Relaxed structures from a DFT study of GaSb (F-43m); under a constant hydrostatic tension of 2 GPa, in tension along [100]

They can include metastable forms, forms that only their symmetry keeps from distorting, and reference structures, such as a clean host or a free molecule. Many lattices were held, and may come from another functional.

The crystal (GaSb), relaxed in r2SCAN with its tensile strain held at 1% and its other strains free, under a hydrostatic tension of 2 GPa:
{"group": "I-4m2", "cell": {"a": 4.388, "c": 6.283}, "sites": [["Ga", "2a", 0, 0, 0], ["Sb", "2d", 0, 0.5, 0.75]]}

The crystal (GaSb), relaxed in r2SCAN with its tensile strain held at 2.5% and its other strains free, under a hydrostatic tension of 2 GPa:
{"group": "I-4m2", "cell": {"a": 4.371, "c": 6.377}, "sites": [["Ga", "2a", 0, 0, 0], ["Sb", "2d", 0, 0.5, 0.75]]}

The crystal (GaSb), relaxed in r2SCAN with its tensile strain held at 5% and its other strains free, under a hydrostatic tension of 2 GPa:
{"group": "I-4m2", "cell": {"a": 4.348, "c": 6.532}, "sites": [["Ga", "2a", 0, 0, 0], ["Sb", "2d", 0, 0.5, 0.75]]}

The crystal (GaSb), relaxed in r2SCAN with its tensile strain held at 7.5% and its other strains free, under a hydrostatic tension of 2 GPa:
{"group": "I-4m2", "cell": {"a": 4.328, "c": 6.688}, "sites": [["Ga", "2a", 0, 0, 0], ["Sb", "2d", 0, 0.5, 0.75]]}

The crystal (GaSb), relaxed in r2SCAN with its tensile strain held at 10% and its other strains free, under a hydrostatic tension of 2 GPa:
{"group": "I-4m2", "cell": {"a": 4.311, "c": 6.843}, "sites": [["Ga", "2a", 0, 0, 0], ["Sb", "2d", 0, 0.5, 0.75]]}

The crystal (GaSb), relaxed in r2SCAN with its tensile strain held at 12.5% and its other strains free, under a hydrostatic tension of 2 GPa:
{"group": "I-4m2", "cell": {"a": 4.298, "c": 6.999}, "sites": [["Ga", "2a", 0, 0, 0], ["Sb", "2d", 0, 0.5, 0.75]]}

The crystal (GaSb), relaxed in r2SCAN with its tensile strain held at 15% and its other strains free, under a hydrostatic tension of 2 GPa:
{"group": "I-4m2", "cell": {"a": 4.286, "c": 7.154}, "sites": [["Ga", "2a", 0, 0, 0], ["Sb", "2d", 0, 0.5, 0.75]]}

The crystal (GaSb), relaxed in r2SCAN with its tensile strain held at 17.5% and its other strains free, under a hydrostatic tension of 2 GPa:
{"group": "I-4m2", "cell": {"a": 4.276, "c": 7.31}, "sites": [["Ga", "2a", 0, 0, 0], ["Sb", "2d", 0, 0.5, 0.75]]}

The crystal (GaSb), relaxed in r2SCAN with its tensile strain held at 20% and its other strains free, under a hydrostatic tension of 2 GPa:
{"group": "I-4m2", "cell": {"a": 4.268, "c": 7.465}, "sites": [["Ga", "2a", 0, 0, 0], ["Sb", "2d", 0, 0.5, 0.75]]}

The crystal (GaSb), relaxed in r2SCAN with its tensile strain held at 22.5% and its other strains free, under a hydrostatic tension of 2 GPa:
{"group": "I-4m2", "cell": {"a": 4.255, "c": 7.621}, "sites": [["Ga", "2a", 0, 0, 0], ["Sb", "2d", 0, 0.5, 0.75]]}

The crystal (GaSb), relaxed in r2SCAN with its tensile strain held at 25% and its other strains free, under a hydrostatic tension of 2 GPa:
{"group": "I-4m2", "cell": {"a": 4.241, "c": 7.776}, "sites": [["Ga", "2a", 0, 0, 0], ["Sb", "2d", 0, 0.5, 0.75]]}

The crystal (GaSb), relaxed in r2SCAN with its tensile strain held at 27.5% and its other strains free, under a hydrostatic tension of 2 GPa:
{"group": "I-4m2", "cell": {"a": 4.229, "c": 7.932}, "sites": [["Ga", "2a", 0, 0, 0], ["Sb", "2d", 0, 0.5, 0.75]]}

The crystal (GaSb), relaxed in r2SCAN with its tensile strain held at 32.5% and its other strains free, under a hydrostatic tension of 2 GPa:
{"group": "I-4m2", "cell": {"a": 4.192, "c": 8.243}, "sites": [["Ga", "2a", 0, 0, 0], ["Sb", "2d", 0, 0.5, 0.75]]}

The crystal (GaSb), relaxed in r2SCAN with its tensile strain held at 35% and its other strains free, under a hydrostatic tension of 2 GPa:
{"group": "I-4m2", "cell": {"a": 4.145, "c": 8.399}, "sites": [["Ga", "2a", 0, 0, 0], ["Sb", "2d", 0, 0.5, 0.75]]}

The crystal (GaSb), relaxed in r2SCAN with its tensile strain held at 30% and its other strains free, under a hydrostatic tension of 2 GPa:
{"group": "I-4m2", "cell": {"a": 4.214, "c": 8.088}, "sites": [["Ga", "2a", 0, 0, 0], ["Sb", "2d", 0, 0.5, 0.75]]}

The crystal (GaSb), relaxed in PBEsol with its tensile strain held at 1% and its other strains free, under a hydrostatic tension of 2 GPa:
{"group": "I-4m2", "cell": {"a": 4.374, "c": 6.262}, "sites": [["Ga", "2a", 0, 0, 0], ["Sb", "2d", 0, 0.5, 0.75]]}

The crystal (GaSb), relaxed in PBEsol with its tensile strain held at 2.5% and its other strains free, under a hydrostatic tension of 2 GPa:
{"group": "I-4m2", "cell": {"a": 4.356, "c": 6.355}, "sites": [["Ga", "2a", 0, 0, 0], ["Sb", "2d", 0, 0.5, 0.75]]}

The crystal (GaSb), relaxed in PBEsol with its tensile strain held at 5% and its other strains free, under a hydrostatic tension of 2 GPa:
{"group": "I-4m2", "cell": {"a": 4.331, "c": 6.51}, "sites": [["Ga", "2a", 0, 0, 0], ["Sb", "2d", 0, 0.5, 0.75]]}

The crystal (GaSb), relaxed in PBEsol with its tensile strain held at 7.5% and its other strains free, under a hydrostatic tension of 2 GPa:
{"group": "I-4m2", "cell": {"a": 4.309, "c": 6.665}, "sites": [["Ga", "2a", 0, 0, 0], ["Sb", "2d", 0, 0.5, 0.75]]}

The crystal (GaSb), relaxed in PBEsol with its tensile strain held at 10% and its other strains free, under a hydrostatic tension of 2 GPa:
{"group": "I-4m2", "cell": {"a": 4.29, "c": 6.82}, "sites": [["Ga", "2a", 0, 0, 0], ["Sb", "2d", 0, 0.5, 0.75]]}

The crystal (GaSb), relaxed in PBEsol with its tensile strain held at 12.5% and its other strains free, under a hydrostatic tension of 2 GPa:
{"group": "I-4m2", "cell": {"a": 4.273, "c": 6.975}, "sites": [["Ga", "2a", 0, 0, 0], ["Sb", "2d", 0, 0.5, 0.75]]}

The crystal (GaSb), relaxed in PBEsol with its tensile strain held at 15% and its other strains free, under a hydrostatic tension of 2 GPa:
{"group": "I-4m2", "cell": {"a": 4.259, "c": 7.13}, "sites": [["Ga", "2a", 0, 0, 0], ["Sb", "2d", 0, 0.5, 0.75]]}

The crystal (GaSb), relaxed in PBEsol with its tensile strain held at 17.5% and its other strains free, under a hydrostatic tension of 2 GPa:
{"group": "I-4m2", "cell": {"a": 4.244, "c": 7.285}, "sites": [["Ga", "2a", 0, 0, 0], ["Sb", "2d", 0, 0.5, 0.75]]}

The crystal (GaSb), relaxed in PBEsol with its tensile strain held at 20% and its other strains free, under a hydrostatic tension of 2 GPa:
{"group": "I-4m2", "cell": {"a": 4.226, "c": 7.44}, "sites": [["Ga", "2a", 0, 0, 0], ["Sb", "2d", 0, 0.5, 0.75]]}

The crystal (GaSb), relaxed in PBEsol with its tensile strain held at 22.5% and its other strains free, under a hydrostatic tension of 2 GPa:
{"group": "I-4m2", "cell": {"a": 4.208, "c": 7.595}, "sites": [["Ga", "2a", 0, 0, 0], ["Sb", "2d", 0, 0.5, 0.75]]}

The crystal (GaSb), relaxed in PBEsol with its tensile strain held at 25% and its other strains free, under a hydrostatic tension of 2 GPa:
{"group": "I-4m2", "cell": {"a": 4.191, "c": 7.75}, "sites": [["Ga", "2a", 0, 0, 0], ["Sb", "2d", 0, 0.5, 0.75]]}

The crystal (GaSb), relaxed in PBEsol with its tensile strain held at 30% and its other strains free, under a hydrostatic tension of 2 GPa:
{"group": "I-4m2", "cell": {"a": 4.124, "c": 8.06}, "sites": [["Ga", "2a", 0, 0, 0], ["Sb", "2d", 0, 0.5, 0.75]]}

The crystal (GaSb), relaxed in PBEsol with its tensile strain held at 27.5% and its other strains free, under a hydrostatic tension of 2 GPa:
{"group": "I-4m2", "cell": {"a": 4.167, "c": 7.905}, "sites": [["Ga", "2a", 0, 0, 0], ["Sb", "2d", 0, 0.5, 0.75]]}

The crystal (GaSb), relaxed in RPBE with its tensile strain held at 1% and its other strains free, under a hydrostatic tension of 2 GPa:
{"group": "I-4m2", "cell": {"a": 4.518, "c": 6.47}, "sites": [["Ga", "2a", 0, 0, 0], ["Sb", "2d", 0, 0.5, 0.75]]}

The crystal (GaSb), relaxed in RPBE with its tensile strain held at 2.5% and its other strains free, under a hydrostatic tension of 2 GPa:
{"group": "I-4m2", "cell": {"a": 4.504, "c": 6.566}, "sites": [["Ga", "2a", 0, 0, 0], ["Sb", "2d", 0, 0.5, 0.75]]}

The crystal (GaSb), relaxed in RPBE with its tensile strain held at 5% and its other strains free, under a hydrostatic tension of 2 GPa:
{"group": "I-4m2", "cell": {"a": 4.484, "c": 6.726}, "sites": [["Ga", "2a", 0, 0, 0], ["Sb", "2d", 0, 0.5, 0.75]]}

The crystal (GaSb), relaxed in RPBE with its tensile strain held at 7.5% and its other strains free, under a hydrostatic tension of 2 GPa:
{"group": "I-4m2", "cell": {"a": 4.468, "c": 6.887}, "sites": [["Ga", "2a", 0, 0, 0], ["Sb", "2d", 0, 0.5, 0.75]]}

The crystal (GaSb), relaxed in RPBE with its tensile strain held at 10% and its other strains free, under a hydrostatic tension of 2 GPa:
{"group": "I-4m2", "cell": {"a": 4.455, "c": 7.047}, "sites": [["Ga", "2a", 0, 0, 0], ["Sb", "2d", 0, 0.5, 0.75]]}

The crystal (GaSb), relaxed in RPBE with its tensile strain held at 12.5% and its other strains free, under a hydrostatic tension of 2 GPa:
{"group": "I-4m2", "cell": {"a": 4.444, "c": 7.207}, "sites": [["Ga", "2a", 0, 0, 0], ["Sb", "2d", 0, 0.5, 0.75]]}

The crystal (GaSb), relaxed in RPBE with its tensile strain held at 15% and its other strains free, under a hydrostatic tension of 2 GPa:
{"group": "I-4m2", "cell": {"a": 4.436, "c": 7.367}, "sites": [["Ga", "2a", 0, 0, 0], ["Sb", "2d", 0, 0.5, 0.75]]}

The crystal (GaSb), relaxed in RPBE with its tensile strain held at 17.5% and its other strains free, under a hydrostatic tension of 2 GPa:
{"group": "I-4m2", "cell": {"a": 4.428, "c": 7.527}, "sites": [["Ga", "2a", 0, 0, 0], ["Sb", "2d", 0, 0.5, 0.75]]}

The crystal (GaSb), relaxed in RPBE with its tensile strain held at 20% and its other strains free, under a hydrostatic tension of 2 GPa:
{"group": "I-4m2", "cell": {"a": 4.421, "c": 7.687}, "sites": [["Ga", "2a", 0, 0, 0], ["Sb", "2d", 0, 0.5, 0.75]]}

The crystal (GaSb), relaxed in RPBE with its tensile strain held at 22.5% and its other strains free, under a hydrostatic tension of 2 GPa:
{"group": "I-4m2", "cell": {"a": 4.414, "c": 7.847}, "sites": [["Ga", "2a", 0, 0, 0], ["Sb", "2d", 0, 0.5, 0.75]]}

The crystal (GaSb), relaxed in RPBE with its tensile strain held at 25% and its other strains free, under a hydrostatic tension of 2 GPa:
{"group": "I-4m2", "cell": {"a": 4.406, "c": 8.008}, "sites": [["Ga", "2a", 0, 0, 0], ["Sb", "2d", 0, 0.5, 0.75]]}

The crystal (GaSb), relaxed in RPBE with its tensile strain held at 27.5% and its other strains free, under a hydrostatic tension of 2 GPa:
{"group": "I-4m2", "cell": {"a": 4.394, "c": 8.168}, "sites": [["Ga", "2a", 0, 0, 0], ["Sb", "2d", 0, 0.5, 0.75]]}

The crystal (GaSb), relaxed in RPBE with its tensile strain held at 32.5% and its other strains free, under a hydrostatic tension of 2 GPa:
{"group": "I-4m2", "cell": {"a": 4.367, "c": 8.488}, "sites": [["Ga", "2a", 0, 0, 0], ["Sb", "2d", 0, 0.5, 0.75]]}

The crystal (GaSb), relaxed in RPBE with its tensile strain held at 35% and its other strains free, under a hydrostatic tension of 2 GPa:
{"group": "I-4m2", "cell": {"a": 4.331, "c": 8.648}, "sites": [["Ga", "2a", 0, 0, 0], ["Sb", "2d", 0, 0.5, 0.75]]}

The crystal (GaSb), relaxed in RPBE with its tensile strain held at 30% and its other strains free, under a hydrostatic tension of 2 GPa:
{"group": "I-4m2", "cell": {"a": 4.383, "c": 8.328}, "sites": [["Ga", "2a", 0, 0, 0], ["Sb", "2d", 0, 0.5, 0.75]]}
